Relaxed structures from a DFT study of AlH3(N(CH3)3) adsorbed on Al/Sc-terminated Al3Sc(111) precovered with 3.0 (Cp) per nm²

They can include metastable forms and reference structures, such as a clean host or a free molecule. Learned potentials proposed many of the starting structures, and made any amorphous part.

A slab (Al85C33H42NSc28), relaxed in rev-vdW-DF2 with the first 56 atoms held:
189
Lattice="15.3199 0 0 -7.66 13.2674 0 0 0 30" pbc="T T F"
Sc 0 0 6
Al 7.66 0 6
Al 2.736 0.948 6
Al 10.396 0.948 6
Sc 5.471 1.895 6
Al 13.131 1.895 6
Al 0.547 2.843 6
Al 8.207 2.843 6
Al 3.283 3.791 6
Sc 10.943 3.791 6
Al -1.641 4.738 6
Al 6.019 4.738 6
Sc 1.094 5.686 6
Al 8.754 5.686 6
Al -3.83 6.634 6
Al 3.83 6.634 6
Al -1.094 7.581 6
Sc 6.566 7.581 6
Al 1.641 8.529 6
Al 9.301 8.529 6
Sc -3.283 9.477 6
Al 4.377 9.477 6
Al -0.547 10.424 6
Al 7.113 10.424 6
Al -5.471 11.372 6
Sc 2.189 11.372 6
Al -2.736 12.32 6
Al 4.924 12.32 6
Al 6.019 0.316 8.364
Al 13.678 0.316 8.364
Al 1.094 1.264 8.364
Sc 8.754 1.264 8.364
Al 3.83 2.211 8.364
Al 11.49 2.211 8.364
Sc -1.094 3.159 8.364
Al 6.566 3.159 8.364
Al 1.641 4.107 8.364
Al 9.301 4.107 8.364
Sc 4.377 5.054 8.364
Al 12.037 5.054 8.364
Al -0.547 6.002 8.364
Al 7.113 6.002 8.364
Al 2.189 6.95 8.364
Sc 9.848 6.95 8.364
Al -2.736 7.897 8.364
Al 4.924 7.897 8.364
Sc 0 8.845 8.364
Al 7.66 8.845 8.364
Al -4.924 9.793 8.364
Al 2.736 9.793 8.364
Al -2.189 10.74 8.364
Sc 5.471 10.74 8.364
Al 0.547 11.688 8.364
Al 8.207 11.688 8.364
Sc -4.377 12.636 8.364
Al 3.283 12.636 8.364
Sc 12.042 0.613 10.684
Sc 2.155 2.534 10.713
Sc 7.65 4.436 10.688
Sc -2.173 6.337 10.681
Sc 3.281 8.219 10.72
Sc 8.766 10.095 10.727
Sc -1.072 12.034 10.725
Al 4.386 0.647 10.8
Al -0.581 1.558 10.799
Al 9.881 2.546 10.832
Al 4.925 3.437 10.775
Al 12.556 3.475 10.771
Al -0.024 4.449 10.812
Al 10.416 5.346 10.805
Al 2.715 5.367 10.795
Al 5.474 6.333 10.813
Al 8.203 7.244 10.825
Al 0.558 7.261 10.811
Al -4.358 8.196 10.85
Al 6.022 9.14 10.809
Al -1.654 9.189 10.81
Al 1.063 10.079 10.779
Al -3.814 11.039 10.784
Al 3.871 11.044 10.772
Al 6.575 12.008 10.82
Al -6.035 12.965 10.8
Al 1.663 12.998 10.758
Al 7.13 1.614 10.856
Al 0.404 2.843 13.013
Al 5.946 4.686 13.005
Al 3.794 6.566 13.04
Al -1.072 7.662 13.034
Al -5.423 11.436 13.03
Al -2.803 12.32 13.036
Al 7.806 0.035 13.096
Al 2.783 0.925 13.073
Al 13.023 2.003 13.108
Al 8.386 2.909 13.143
Al 3.344 3.793 13.085
Al -1.807 4.681 13.073
Al 8.892 5.61 13.132
Al 11.461 6.516 13.148
Al 9.297 8.422 13.077
Al 7.034 10.398 13.082
Sc 2.196 11.391 13.118
Al 4.887 12.29 13.108
Al 1.616 8.591 13.192
Al 4.348 9.551 13.198
Al -0.497 10.427 13.168
Al 10.433 1.005 13.269
Sc 1.05 5.657 13.546
Sc 6.529 7.532 13.582
Sc -3.317 9.471 13.637
Sc 7.648 13.265 13.568
Sc 5.542 1.853 13.656
Sc 10.968 3.801 14.417
H 2.053 11.572 15.099
H 5.054 5.473 15.642
H 7.966 0.985 15.654
C 6.929 1.312 15.713
H -0.069 3.454 15.664
C 0.392 4.434 15.657
H 7.749 5.43 15.671
C -0.303 5.675 15.664
H -1.385 5.783 15.659
C 5.706 6.342 15.667
C 7.126 6.318 15.702
H -1.824 12.642 15.743
C 5.795 0.459 15.767
C 0.694 0.946 15.804
C 14.592 0.925 15.807
C 1.777 4.706 15.786
C 0.657 6.711 15.811
C 5.292 7.694 15.795
C -4.033 8.415 15.832
C -4.593 9.72 15.822
H 7.695 10.94 15.845
C 7.671 12.022 15.774
C 6.507 12.841 15.785
C -6.514 12.869 15.794
H 1.329 1.824 15.895
H 13.934 1.784 15.877
C 6.479 2.65 15.871
H 7.112 3.528 15.949
H 2.559 3.958 15.882
C 1.941 6.113 15.878
H 10.733 7.481 15.853
C 7.587 7.652 15.875
H 0.459 7.774 15.927
H 4.272 8.055 15.892
C -2.621 8.544 15.881
C 6.453 8.497 15.933
C -2.307 9.929 15.908
H -5.651 9.963 15.859
C -3.526 10.652 15.878
H -5.484 12.541 15.87
H 5.486 12.473 15.866
C 4.644 1.269 15.967
C 5.071 2.618 16.034
H -1.906 7.733 15.972
H 8.62 7.95 16.024
H -1.308 10.349 15.994
Al 2.877 10.459 16.011
H -3.631 11.728 15.959
H 3.626 0.919 16.11
H 2.869 6.641 16.064
H 6.424 9.562 16.134
H 4.444 3.477 16.252
H 2.248 9.023 16.364
H 4.417 10.693 16.404
H 11.677 1.535 16.468
C 11.391 2.581 16.535
H -1.957 3.642 16.547
C 12.28 3.684 16.546
C 10.067 3.086 16.622
C 11.511 4.87 16.638
H 9.156 2.497 16.667
C 10.145 4.503 16.687
H 11.905 5.879 16.722
H 9.9 0.032 16.839
H 9.313 5.187 16.821
H 0.282 11.862 16.834
H 0.324 10.3 17.714
C 0.651 11.349 17.733
N 2.128 11.397 17.739
C 2.582 12.803 17.758
H 3.68 12.826 17.791
H 9.839 0.07 18.636
H 0.237 11.846 18.628
H 2.318 9.633 18.884
C 2.651 10.678 18.921
H 3.749 10.703 18.9
H 2.289 11.149 19.851

A slab (Al85C33H42NSc28), relaxed in rev-vdW-DF2 with the first 56 atoms held:
189
Lattice="15.3199 0 0 -7.66 13.2674 0 0 0 30" pbc="T T F"
Sc 0 0 6
Al 7.66 0 6
Al 2.736 0.948 6
Al 10.396 0.948 6
Sc 5.471 1.895 6
Al 13.131 1.895 6
Al 0.547 2.843 6
Al 8.207 2.843 6
Al 3.283 3.791 6
Sc 10.943 3.791 6
Al -1.641 4.738 6
Al 6.019 4.738 6
Sc 1.094 5.686 6
Al 8.754 5.686 6
Al -3.83 6.634 6
Al 3.83 6.634 6
Al -1.094 7.581 6
Sc 6.566 7.581 6
Al 1.641 8.529 6
Al 9.301 8.529 6
Sc -3.283 9.477 6
Al 4.377 9.477 6
Al -0.547 10.424 6
Al 7.113 10.424 6
Al -5.471 11.372 6
Sc 2.189 11.372 6
Al -2.736 12.32 6
Al 4.924 12.32 6
Al 6.019 0.316 8.364
Al 13.678 0.316 8.364
Al 1.094 1.264 8.364
Sc 8.754 1.264 8.364
Al 3.83 2.211 8.364
Al 11.49 2.211 8.364
Sc -1.094 3.159 8.364
Al 6.566 3.159 8.364
Al 1.641 4.107 8.364
Al 9.301 4.107 8.364
Sc 4.377 5.054 8.364
Al 12.037 5.054 8.364
Al -0.547 6.002 8.364
Al 7.113 6.002 8.364
Al 2.189 6.95 8.364
Sc 9.848 6.95 8.364
Al -2.736 7.897 8.364
Al 4.924 7.897 8.364
Sc 0 8.845 8.364
Al 7.66 8.845 8.364
Al -4.924 9.793 8.364
Al 2.736 9.793 8.364
Al -2.189 10.74 8.364
Sc 5.471 10.74 8.364
Al 0.547 11.688 8.364
Al 8.207 11.688 8.364
Sc -4.377 12.636 8.364
Al 3.283 12.636 8.364
Sc 12.021 0.63 10.684
Sc 2.208 2.551 10.693
Al 0.012 4.384 10.748
Sc 7.661 4.428 10.695
Sc -2.175 6.289 10.715
Sc 3.287 8.23 10.738
Sc 8.753 10.093 10.687
Sc -1.12 12.009 10.736
Al 4.357 0.664 10.813
Al -0.509 1.551 10.807
Al 7.104 1.592 10.823
Al 9.855 2.547 10.805
Al 12.599 3.442 10.839
Al 4.931 3.467 10.802
Al 2.775 5.383 10.754
Al 10.418 5.353 10.781
Al 5.475 6.343 10.808
Al 0.531 7.316 10.786
Al 8.189 7.265 10.791
Al -4.348 8.236 10.766
Al -1.657 9.157 10.822
Al 6.037 9.17 10.822
Al 1.106 10.12 10.824
Al -3.86 11.042 10.824
Al 3.835 11.077 10.84
Al 6.587 12.027 10.809
Al 1.639 12.937 10.812
Al -6.042 12.958 10.775
Al 10.35 0.994 13.034
Al 5.96 4.753 13.04
Al 8.834 5.692 13.032
Al 11.441 6.699 13.027
Al 9.347 8.48 12.99
Al -2.876 12.37 13.037
Al 7.684 0.065 13.087
Al 2.549 0.889 13.094
Al 13.284 1.772 13.095
Al 8.248 2.823 13.123
Al 3.263 3.883 13.088
Al -1.503 4.672 13.059
Sc 1.096 5.682 13.12
Al 4.458 9.54 13.076
Al -0.515 10.353 13.08
Al 7.114 10.572 13.148
Al -5.617 11.493 13.124
Al 5.068 12.355 13.134
Al 3.804 6.601 13.184
Al -1.067 7.566 13.172
Al 1.585 8.474 13.202
Al 0.557 2.795 13.266
Sc 5.418 1.913 13.592
Sc 11.041 3.826 13.558
Sc 6.602 7.585 13.562
Sc -3.303 9.526 13.621
Sc 2.205 11.393 13.6
Sc 15.293 0.035 14.458
H 0.961 5.488 15.121
H -1.644 3.843 15.481
C 12.592 3.885 15.554
H 3.41 0.548 15.732
C 4.273 1.204 15.733
C 4.227 2.622 15.703
C 11.728 2.769 15.726
H 3.324 3.231 15.69
C 11.811 5.066 15.657
H 7.475 5.346 15.746
H -3.1 6.073 15.653
C 7.138 6.38 15.719
C 7.983 7.522 15.688
H 9.067 7.511 15.688
H 10.653 0.361 15.827
H 12.057 1.737 15.773
C 5.559 3.104 15.83
C 5.796 6.833 15.844
C 7.165 8.675 15.771
H 7.519 9.7 15.814
C -4.563 9.792 15.8
H -5.641 9.915 15.838
C -2.315 10.265 15.828
C 2.645 10.302 15.833
C -3.608 10.842 15.761
C 3.49 11.442 15.78
H 4.576 11.432 15.813
H -3.834 11.902 15.774
C 1.307 12.167 15.841
C 2.661 12.596 15.778
C 5.63 0.808 15.861
C 6.422 1.984 15.929
C 10.416 3.264 15.945
H 5.844 4.144 15.932
C 10.465 4.68 15.899
C 5.813 8.25 15.872
C -3.852 8.569 15.911
C -2.465 8.854 15.922
H 2.956 9.264 15.934
H -1.383 10.816 15.895
C 1.301 10.751 15.88
H 0.445 12.821 15.943
H 4.907 6.221 15.968
Al 1.438 6.801 16.017
H 4.952 8.891 16.031
H 0.451 10.09 16.012
H -1.679 13.055 15.982
H 7.497 2.019 16.085
H 9.632 5.35 16.089
H -4.301 7.592 16.05
H -1.649 8.146 16.052
H 9.537 2.662 16.16
H 2.99 7.048 16.35
H 0.406 7.968 16.399
C 14.044 0.141 16.643
C 0.904 0.853 16.626
C -0.444 1.288 16.592
H 1.776 1.499 16.633
H -0.78 2.319 16.569
H 12.96 0.131 16.689
C 7.218 12.266 16.703
C -6.751 12.703 16.692
H 6.871 11.242 16.812
H -5.874 12.066 16.774
H 1.426 3.856 16.928
H -0.748 4.92 17.095
H 2.862 4.634 17.663
C 1.785 4.448 17.781
N 1.067 5.739 17.803
C -0.385 5.5 17.953
H -0.911 6.463 17.979
H 1.612 3.884 18.714
H 2.63 6.739 18.812
H -0.594 4.94 18.881
C 1.552 6.57 18.927
H 1.036 7.54 18.904
H 1.354 6.069 19.89

A slab (Al85C33H42NSc28), relaxed in rev-vdW-DF2 with the first 56 atoms held:
189
Lattice="15.3199 0 0 -7.66 13.2674 0 0 0 30" pbc="T T F"
Sc 0 0 6
Al 7.66 0 6
Al 2.736 0.948 6
Al 10.396 0.948 6
Sc 5.471 1.895 6
Al 13.131 1.895 6
Al 0.547 2.843 6
Al 8.207 2.843 6
Al 3.283 3.791 6
Sc 10.943 3.791 6
Al -1.641 4.738 6
Al 6.019 4.738 6
Sc 1.094 5.686 6
Al 8.754 5.686 6
Al -3.83 6.634 6
Al 3.83 6.634 6
Al -1.094 7.581 6
Sc 6.566 7.581 6
Al 1.641 8.529 6
Al 9.301 8.529 6
Sc -3.283 9.477 6
Al 4.377 9.477 6
Al -0.547 10.424 6
Al 7.113 10.424 6
Al -5.471 11.372 6
Sc 2.189 11.372 6
Al -2.736 12.32 6
Al 4.924 12.32 6
Al 6.019 0.316 8.364
Al 13.678 0.316 8.364
Al 1.094 1.264 8.364
Sc 8.754 1.264 8.364
Al 3.83 2.211 8.364
Al 11.49 2.211 8.364
Sc -1.094 3.159 8.364
Al 6.566 3.159 8.364
Al 1.641 4.107 8.364
Al 9.301 4.107 8.364
Sc 4.377 5.054 8.364
Al 12.037 5.054 8.364
Al -0.547 6.002 8.364
Al 7.113 6.002 8.364
Al 2.189 6.95 8.364
Sc 9.848 6.95 8.364
Al -2.736 7.897 8.364
Al 4.924 7.897 8.364
Sc 0 8.845 8.364
Al 7.66 8.845 8.364
Al -4.924 9.793 8.364
Al 2.736 9.793 8.364
Al -2.189 10.74 8.364
Sc 5.471 10.74 8.364
Al 0.547 11.688 8.364
Al 8.207 11.688 8.364
Sc -4.377 12.636 8.364
Al 3.283 12.636 8.364
Sc 12.049 0.625 10.713
Sc 2.213 2.561 10.698
Sc 7.658 4.403 10.674
Sc -2.213 6.32 10.724
Sc 3.272 8.231 10.68
Al -1.651 9.162 10.735
Sc 8.783 10.115 10.736
Sc -1.099 12.003 10.702
Al 4.384 0.643 10.826
Al -0.517 1.562 10.789
Al 7.091 1.585 10.787
Al 9.871 2.541 10.798
Al 4.947 3.499 10.829
Al 12.571 3.481 10.809
Al 0.012 4.43 10.822
Al 2.73 5.417 10.805
Al 5.475 6.351 10.783
Al 0.553 7.245 10.777
Al 8.167 7.245 10.811
Al -4.43 8.159 10.819
Al 6.03 9.134 10.82
Al 1.102 10.132 10.801
Al -3.823 11.089 10.759
Al 1.644 12.926 10.784
Al -6.037 12.981 10.784
Al 10.364 5.366 10.876
Al 3.835 11.043 10.851
Al 6.581 11.984 10.871
Al 10.318 0.895 13.032
Al 13.242 1.893 13.045
Al 8.246 2.804 13.014
Al 3.315 3.935 13.036
Al -1.068 7.639 13.023
Al 1.579 8.546 13.003
Al -5.381 11.47 13.019
Al 7.661 0.075 13.051
Al 2.755 0.935 13.059
Al 0.521 2.833 13.101
Al -1.632 4.68 13.053
Al 6.048 4.951 13.078
Al 3.949 6.69 13.148
Al 7.064 10.275 13.137
Al -0.603 10.371 13.064
Al 4.91 12.245 13.132
Al 8.692 5.722 13.206
Al 11.429 6.639 13.23
Al 9.146 8.433 13.162
Al 4.451 9.429 13.185
Sc -3.331 9.461 13.19
Al -2.756 12.33 13.176
Sc 5.466 1.986 13.582
Sc 10.97 3.71 13.637
Sc 1.071 5.714 13.641
Sc 2.119 11.353 13.68
Sc 7.679 13.218 13.681
Sc 6.556 7.604 14.405
H -4.8 9.654 14.724
H -2.477 9.072 15.027
H 11.37 1.144 15.62
H 4.846 4.436 15.621
Al -3.931 8.477 15.648
C 11.223 2.219 15.682
C 6.446 2.894 15.729
C 5.118 3.387 15.667
H 7.337 3.514 15.737
H -6.238 11.137 15.679
C 4.23 2.286 15.775
H 3.146 2.351 15.825
C 9.977 2.885 15.827
H 13.317 2.979 15.781
C 12.252 3.193 15.77
C -0.125 5.293 15.847
C 0.149 6.684 15.796
C 1.561 6.854 15.837
H -0.599 7.475 15.805
H 0.571 9.391 15.763
C 1.192 10.281 15.797
H 6.386 11.163 15.801
C 0.712 11.616 15.789
H -0.336 11.909 15.751
C -6.866 12.023 15.757
C 7.033 12.034 15.816
C 1.249 0.095 15.897
C 5.014 1.11 15.919
C 6.381 1.484 15.894
H 9.009 2.4 15.877
C 11.639 4.461 15.949
C 1.115 4.605 15.921
H -1.109 4.845 15.911
C 2.151 5.569 15.924
H 2.099 7.794 15.885
C 2.603 10.323 15.934
C 1.826 12.482 15.942
C 14.275 0.111 15.98
H 9.44 0.292 16.048
H 2.287 0.407 15.952
H 7.225 0.817 16.039
C 0.111 0.928 16.034
H 1.255 3.535 16.032
C 10.232 4.268 15.988
H 3.207 5.361 16.04
H 3.267 9.466 16.011
C 2.995 11.685 16.029
H 4.633 0.103 16.056
H 13.255 0.452 16.127
H 12.141 5.411 16.106
H 0.113 1.997 16.218
H 9.489 5.041 16.159
H 4.007 12.042 16.204
H -2.507 11.092 16.399
H 10.924 7.229 16.528
C 7.308 8.641 16.543
H 7.952 9.514 16.513
C 6.576 6.469 16.63
H 8.765 6.954 16.579
C 5.437 7.316 16.624
C 7.732 7.289 16.578
C 5.892 8.659 16.572
H 5.266 9.546 16.597
H 6.568 5.387 16.709
H 4.399 7.002 16.697
H -4.212 11.505 16.724
C -3.315 11.029 17.141
H -1.545 9.11 17.392
N -3.604 9.606 17.417
H -5.632 9.996 17.893
C -2.417 8.979 18.047
H -3.02 11.553 18.067
H -2.605 7.907 18.198
C -4.761 9.497 18.337
H 10.32 8.438 18.499
H -2.206 9.452 19.021
H -4.529 9.978 19.302

A slab (Al85C33H42NSc28), relaxed in rev-vdW-DF2 with the first 56 atoms held:
189
Lattice="15.3199 0 0 -7.66 13.2674 0 0 0 30" pbc="T T F"
Sc 0 0 6
Al 7.66 0 6
Al 2.736 0.948 6
Al 10.396 0.948 6
Sc 5.471 1.895 6
Al 13.131 1.895 6
Al 0.547 2.843 6
Al 8.207 2.843 6
Al 3.283 3.791 6
Sc 10.943 3.791 6
Al -1.641 4.738 6
Al 6.019 4.738 6
Sc 1.094 5.686 6
Al 8.754 5.686 6
Al -3.83 6.634 6
Al 3.83 6.634 6
Al -1.094 7.581 6
Sc 6.566 7.581 6
Al 1.641 8.529 6
Al 9.301 8.529 6
Sc -3.283 9.477 6
Al 4.377 9.477 6
Al -0.547 10.424 6
Al 7.113 10.424 6
Al -5.471 11.372 6
Sc 2.189 11.372 6
Al -2.736 12.32 6
Al 4.924 12.32 6
Al 6.019 0.316 8.364
Al 13.678 0.316 8.364
Al 1.094 1.264 8.364
Sc 8.754 1.264 8.364
Al 3.83 2.211 8.364
Al 11.49 2.211 8.364
Sc -1.094 3.159 8.364
Al 6.566 3.159 8.364
Al 1.641 4.107 8.364
Al 9.301 4.107 8.364
Sc 4.377 5.054 8.364
Al 12.037 5.054 8.364
Al -0.547 6.002 8.364
Al 7.113 6.002 8.364
Al 2.189 6.95 8.364
Sc 9.848 6.95 8.364
Al -2.736 7.897 8.364
Al 4.924 7.897 8.364
Sc 0 8.845 8.364
Al 7.66 8.845 8.364
Al -4.924 9.793 8.364
Al 2.736 9.793 8.364
Al -2.189 10.74 8.364
Sc 5.471 10.74 8.364
Al 0.547 11.688 8.364
Al 8.207 11.688 8.364
Sc -4.377 12.636 8.364
Al 3.283 12.636 8.364
Sc 12.043 0.645 10.712
Sc 2.196 2.518 10.67
Sc 7.629 4.432 10.705
Al -4.412 8.194 10.729
Sc 3.286 8.219 10.696
Sc 8.759 10.113 10.713
Al -3.839 11.097 10.714
Sc -1.085 11.979 10.74
Al 4.403 0.645 10.788
Al -0.516 1.588 10.828
Al 7.109 1.589 10.813
Al 9.861 2.569 10.786
Al 4.898 3.451 10.809
Al 0.039 4.448 10.806
Al 2.721 5.363 10.793
Al 10.404 5.36 10.802
Sc -2.192 6.346 10.768
Al 5.446 6.332 10.832
Al 0.576 7.235 10.835
Al 8.197 7.271 10.816
Al -1.573 9.146 10.767
Al 6.027 9.135 10.783
Al 3.811 11.063 10.797
Al 6.593 12.021 10.783
Al 1.648 12.932 10.798
Al -6.032 12.956 10.797
Al 12.616 3.5 10.863
Al 1.108 10.079 10.878
Al 7.726 0.049 13.041
Al 2.774 0.912 13
Al 10.349 1.043 13.03
Al 5.892 4.718 13.04
Sc -3.285 9.494 13.027
Al 4.402 9.521 13.017
Al 7.042 10.396 13.046
Al 5.016 12.289 13.027
Al 13.243 1.904 13.106
Al 8.258 2.834 13.086
Al 3.2 3.863 13.149
Al -1.414 4.746 13.109
Al 8.785 5.72 13.062
Al 3.647 6.564 13.112
Al 11.386 6.734 13.051
Al -5.372 11.363 13.083
Al -2.797 12.287 13.092
Al 0.585 2.919 13.164
Al 1.588 8.422 13.225
Al 9.32 8.52 13.157
Al -0.562 10.358 13.206
Al -1.064 7.526 13.39
Sc 5.485 1.871 13.613
Sc 11.013 3.824 13.611
Sc 6.517 7.545 13.594
Sc 2.25 11.438 13.586
Sc -7.594 13.214 13.657
Sc 1.118 5.628 14.453
H -3.428 9.562 15.005
H -1.483 7.543 15.243
H -2.986 5.996 15.57
Al -1.922 9.142 15.575
C 3.455 12.37 15.636
H 4.333 13.009 15.59
H 9.453 0.587 15.741
H -1.827 3.574 15.696
C 12.424 3.765 15.717
C 11.809 5.046 15.657
H 4.874 5.726 15.7
C 5.601 6.529 15.721
H 8.513 10.797 15.731
H -5.087 12.845 15.713
C 2.11 12.815 15.719
C 5.166 0.591 15.791
C 6.501 1.073 15.811
C 4.294 1.715 15.835
C 10.409 4.87 15.838
C 7.01 6.394 15.804
C 5.282 7.91 15.762
H 4.274 8.315 15.781
H 4.345 10.335 15.836
C 3.458 10.956 15.776
C 8.238 11.851 15.761
H -2.787 12.81 15.828
C -6.168 12.937 15.754
H 7.392 0.46 15.876
C 0.75 0.87 15.9
H 3.213 1.691 15.91
C 6.455 2.491 15.867
C 11.403 2.801 15.913
C 5.095 2.882 15.891
H 7.552 5.454 15.862
H 9.679 5.671 15.909
C 7.563 7.7 15.91
C 6.498 8.634 15.887
C 2.118 10.527 15.933
C 1.282 11.675 15.892
C 6.932 12.383 15.933
C 14.696 0.526 16.017
H 1.164 1.871 15.966
H 7.3 3.166 15.958
C 10.162 3.484 15.993
H 4.73 3.895 16.002
H 8.615 7.942 16.033
H 6.594 9.707 16.015
H 0.208 11.664 16.046
H 11.549 1.737 16.07
H 1.784 9.507 16.102
H 6.023 11.804 16.055
H 13.881 1.22 16.206
H 9.206 3.018 16.206
H -0.726 9.893 16.324
H -4.704 8.336 16.521
H 0.152 3.473 16.65
C 0.614 4.455 16.623
C 2.005 4.73 16.628
C -0.078 5.689 16.644
H 2.796 3.987 16.655
H -1.156 5.805 16.658
C 2.171 6.139 16.656
C 0.883 6.733 16.661
H 3.115 6.672 16.71
H 0.663 7.797 16.689
H -4.08 10.67 16.979
H -3.791 7.031 17.335
C -4.111 8.077 17.41
N -2.928 8.96 17.46
C -3.371 10.344 17.754
H -2.5 11.014 17.758
H -1.66 7.485 18.299
H -4.728 8.197 18.317
C -1.997 8.507 18.518
H -1.124 9.172 18.537
H -3.867 10.388 18.739
H -2.496 8.522 19.502

A slab (Al85C33H42NSc28), relaxed in rev-vdW-DF2 with the first 56 atoms held:
189
Lattice="15.3199 0 0 -7.66 13.2674 0 0 0 30" pbc="T T F"
Sc 0 0 6
Al 7.66 0 6
Al 2.736 0.948 6
Al 10.396 0.948 6
Sc 5.471 1.895 6
Al 13.131 1.895 6
Al 0.547 2.843 6
Al 8.207 2.843 6
Al 3.283 3.791 6
Sc 10.943 3.791 6
Al -1.641 4.738 6
Al 6.019 4.738 6
Sc 1.094 5.686 6
Al 8.754 5.686 6
Al -3.83 6.634 6
Al 3.83 6.634 6
Al -1.094 7.581 6
Sc 6.566 7.581 6
Al 1.641 8.529 6
Al 9.301 8.529 6
Sc -3.283 9.477 6
Al 4.377 9.477 6
Al -0.547 10.424 6
Al 7.113 10.424 6
Al -5.471 11.372 6
Sc 2.189 11.372 6
Al -2.736 12.32 6
Al 4.924 12.32 6
Al 6.019 0.316 8.364
Al 13.678 0.316 8.364
Al 1.094 1.264 8.364
Sc 8.754 1.264 8.364
Al 3.83 2.211 8.364
Al 11.49 2.211 8.364
Sc -1.094 3.159 8.364
Al 6.566 3.159 8.364
Al 1.641 4.107 8.364
Al 9.301 4.107 8.364
Sc 4.377 5.054 8.364
Al 12.037 5.054 8.364
Al -0.547 6.002 8.364
Al 7.113 6.002 8.364
Al 2.189 6.95 8.364
Sc 9.848 6.95 8.364
Al -2.736 7.897 8.364
Al 4.924 7.897 8.364
Sc 0 8.845 8.364
Al 7.66 8.845 8.364
Al -4.924 9.793 8.364
Al 2.736 9.793 8.364
Al -2.189 10.74 8.364
Sc 5.471 10.74 8.364
Al 0.547 11.688 8.364
Al 8.207 11.688 8.364
Sc -4.377 12.636 8.364
Al 3.283 12.636 8.364
Sc 12.029 0.634 10.672
Sc 2.201 2.552 10.687
Sc 7.66 4.421 10.721
Sc -2.186 6.29 10.722
Al 8.247 7.255 10.747
Sc 3.293 8.239 10.732
Sc 8.763 10.1 10.704
Sc -1.118 12.004 10.716
Al 4.36 0.669 10.825
Al -0.536 1.553 10.773
Al 7.106 1.577 10.816
Al 9.874 2.537 10.79
Al 12.585 3.446 10.82
Al 4.948 3.458 10.793
Al 0.033 4.41 10.805
Al 2.735 5.389 10.821
Al 10.398 5.358 10.812
Al 5.447 6.298 10.753
Al 0.541 7.238 10.794
Al -4.365 8.233 10.795
Al -1.663 9.153 10.808
Al 6.03 9.222 10.756
Al 1.097 10.115 10.813
Al -3.86 11.066 10.844
Al 3.847 11.081 10.847
Al 6.596 12.024 10.848
Al 1.653 12.924 10.79
Al -6.04 12.986 10.798
Al 8.298 2.79 13.03
Al 3.374 3.814 13.028
Al -1.562 4.63 13.031
Al 11.422 6.683 13.047
Sc 6.578 7.601 13.042
Al 1.546 8.483 13.03
Al 7.733 0.006 13.065
Al 10.366 0.923 13.055
Al 13.247 1.797 13.098
Al 0.5 2.691 13.094
Al 5.992 4.835 13.141
Al -1.087 7.608 13.12
Al 9.244 8.469 13.101
Al 4.518 9.497 13.121
Al -0.561 10.36 13.065
Al -5.619 11.533 13.088
Al -2.833 12.399 13.072
Al 5.047 12.354 13.144
Al 2.66 0.943 13.197
Al 8.733 5.744 13.165
Al 3.907 6.645 13.154
Al 7.131 10.466 13.291
Sc 5.543 1.921 13.645
Sc 10.983 3.811 13.57
Sc 1.123 5.644 13.609
Sc -3.351 9.529 13.565
Sc 2.209 11.305 13.582
Sc 15.294 0.008 14.376
H 3.017 8.889 15.633
C -4.758 9.903 15.638
H -5.826 10.111 15.623
C 6.589 2.926 15.737
H 2.685 3.71 15.707
H 7.309 3.742 15.716
H -1.908 3.89 15.728
C 12.33 3.882 15.705
C 2 4.552 15.711
C 11.494 5.028 15.744
C 2.648 9.913 15.659
C 1.289 10.324 15.733
C -3.713 10.869 15.675
H -3.852 11.946 15.674
H 7.873 1.094 15.775
C 6.882 1.536 15.779
H 11.856 1.702 15.835
C 11.503 2.729 15.779
H 0.044 3.505 15.785
C 0.588 4.443 15.765
C 2.338 5.931 15.828
H -3.477 6.054 15.801
C -4.168 8.62 15.797
H 0.425 9.667 15.779
C -2.483 10.181 15.841
C 3.462 11.073 15.778
H 4.547 11.069 15.817
C 5.662 0.832 15.932
C 5.185 3.078 15.877
C 10.157 3.167 15.882
C 10.148 4.585 15.855
C 0.048 5.749 15.898
H 3.346 6.336 15.912
C 1.13 6.665 15.944
H 10.592 7.695 15.898
C -2.765 8.79 15.917
C 1.262 11.732 15.885
C 2.605 12.198 15.912
C 4.61 1.786 15.991
H 9.295 2.528 16.035
H 4.676 4.033 15.962
H 9.276 5.223 15.983
H -1 5.998 16.045
H -1.513 10.646 15.992
H 1.039 7.728 16.137
H -2.032 8.014 16.126
H 0.369 12.323 16.062
H -2.091 13.028 16.086
H 2.916 13.228 16.073
H 3.56 1.558 16.157
C 14.633 1.068 16.549
H 5.312 12.849 16.537
C 6.379 13.049 16.527
C 0.719 0.903 16.588
H 14.092 2.008 16.592
H 7.289 11.003 16.566
C 7.418 12.084 16.553
C -6.664 12.779 16.591
H 1.45 1.705 16.651
H -5.681 12.325 16.661
H -0.345 8.746 17.999
H 2.228 9.659 18.443
H -0.837 11.412 18.408
H 1.894 11.386 18.724
Al -0.755 9.924 19.022
C 2.114 10.43 19.216
H 3.052 10.516 19.792
H 1.371 7.992 19.964
N 0.99 10.065 20.111
H -1.795 9.543 20.187
C 1.264 8.754 20.746
H 0.607 12.066 20.668
C 0.824 11.105 21.152
H 2.192 8.802 21.343
H 0.423 8.485 21.396
H -0.018 10.834 21.802
H 1.743 11.196 21.756
